{"formula": "Mg₃CdZn₄O₈", "sg": "P3m1", "xc": "PBEsol", "CBM effective mass [mₑ]": 0.21}